{"compound": "rhombohedral In2NP", "space_group": "R3m", "method": "PET-OMAD-S (machine-learned potential)", "average volume per atom [Å³ per atom]": 20}
{"compound": "tetragonal TiNi2AuZn2", "space_group": "P4mm", "system": "(110) face, 6.3 Å slab", "method": "r²SCAN+rVV10", "computed E_g [eV]": 0.0}
{"compound": "C11b TaNi2", "system": "(110) face, 11.2 Å slab", "method": "DFT-PBE", "work function Φ [eV]": 4.7}
{"compound": "rhombohedral CoFe", "space_group": "R-3m", "system": "(11-20) face, 8.7 Å slab", "method": "DFT-PBEsol", "DOS spin polarization near E_F [%]": -63.92, "largest on-site spin moment [μ_B]": 2.898}
{"compound": "triclinic Na4Zn2SnGeO8", "space_group": "P-1", "method": "DFT-PBE", "theoretical density [g/cm³]": 4.942, "mean nearest-neighbor separation [Å]": 2.117, "unit-cell edge length a [Å]": 5.706, "b-axis lattice constant [Å]": 6.217, "lattice constant c [Å]": 6.246, "avg. distance from Ge to its 6 NNs [Å]": 1.990}
{"compound": "cubic La2C3", "space_group": "I-43d", "system": "neutral C_i defect, La-rich case, periodic cell with 40 atoms", "method": "DFT-PBE", "formation energy E_f [eV]": 3.0}
{"compound": "rhombohedral CoIrNi2Si8", "space_group": "R-3m", "method": "DFT-PBEsol", "remark": "doubtful: the cell and its end members may not have kept one structure", "formation energy referenced to the R-3m phases of CoNiSi4 and IrNiSi4 [meV atom⁻¹]": 8.333}
{"compound": "Sb2S3", "space_group": "R-3m", "system": "sheet, 2 layers", "method": "HSE06@PBE", "computed lowest direct bandgap [eV]": 0.861, "experiment": "bulk Sb2S3 (Pnma): smallest direct gap 1.72 eV (single crystal, optical absorption)"}
{"compound": "hcp Hf", "system": "(10-10) face, 10.9 Å slab", "method": "revPBE", "work function Φ [eV]": 3.8, "experiment": "Hf (hcp, P63/mmc): work function 3.9 eV (photoemission)"}
{"compound": "TaWC2", "space_group": "P4/mmm", "method": "DFT (LDA)", "remark": "doubtful: it includes the strain energy of another functional's geometry", "formation energy referenced to the Fm-3m phases of TaC and WC [meV atom⁻¹]": -3.618}
{"compound": "β-Ge3N4", "space_group": "P63/m", "system": "(0001) face, 7.7 Å slab", "method": "DFT-PBE", "computed E_g [eV]": 0.8}
{"compound": "tetragonal YScInN3", "space_group": "I4mm", "system": "(110) face, 9.5 Å slab", "method": "revTPSS", "computed lowest direct bandgap [eV]": 0.780}
{"compound": "tetradymite (Bi2Te2S)", "space_group": "R-3m", "system": "sheet, 2 layers", "method": "MACE-MPA-0+D3(BJ) (machine-learned potential)", "cleavage energy [J m⁻²]": 0.4}
{"compound": "hcp Co", "system": "(10-10) face, 6.5 Å slab", "method": "DFT-PBE", "mean nearest-neighbor separation [Å]": 2.435, "vertical distance between the film's topmost and bottommost nuclei [Å]": 4.874, "shortest interatomic contact [Å]": 2.428}
{"compound": "hexagonal PtAu", "space_group": "P-6m2", "system": "(11-20) face, 8.3 Å slab", "method": "DFT-PBE", "remark": "doubtful: it includes the strain energy of another functional's geometry", "surface energy γ [J m⁻²]": 1.4}
{"compound": "monoclinic Re3MoS5Se3", "space_group": "Pm", "method": "BLYP", "remark": "doubtful: it includes the strain energy of another functional's geometry", "formation energy referenced to the Pm phases of Mo4S5Se3 and Re4S5Se3 [meV atom⁻¹]": 25.03}
{"compound": "hexagonal Ge3Si3N8", "space_group": "P-6", "system": "O_N defect (next to 1 Ge and 2 Si), site fraction 1/24", "method": "DFT-PBE", "substitution energy [eV]": -0.1}
{"compound": "alpha-cristobalite-like CO2", "space_group": "P41212", "system": "(100) surface, 4.1 Å film", "method": "DFT-PBEsol", "remark": "doubtful: it includes the strain energy of another functional's geometry", "surface energy γ [J m⁻²]": -0.7}
{"compound": "Ga4Al4P5As3", "space_group": "Cm", "method": "HSE06@PBE", "computed widest DOS gap near the Fermi level E_F [eV]": 1.960, "computed E_gap (HOMO-LUMO) [eV]": 1.960}
{"compound": "monoclinic InGa2P3", "space_group": "P21", "system": "neutral V_P defect (site 3 of 3), 24-atom simulation cell, with respect to the elemental phases", "method": "vdW-DF-cx", "remark": "doubtful: it includes the strain energy of another functional's geometry", "formation energy E_f [eV]": 2.9}
{"compound": "orthorhombic MgZnO2", "space_group": "Pmmm", "system": "Cu_Mg defect (site 1 of 2), site fraction 1/12", "method": "DFT-PBEsol", "substitution energy [eV]": 5.0}
{"compound": "tetragonal Hf8Al3Ga", "space_group": "P422", "method": "RPBE", "remark": "doubtful: it includes the strain energy of another functional's geometry", "ΔH_f [eV atom⁻¹]": -0.3}
{"compound": "beta-Li5AlO4", "system": "(010) face, 9.6 Å slab", "method": "TPSS", "E_vac − E_VBM [eV]": 4.8}
{"compound": "MgZn4O5", "space_group": "I-4", "method": "MACE-MPA-0 (machine-learned potential)", "B_0 [GPa]": 127}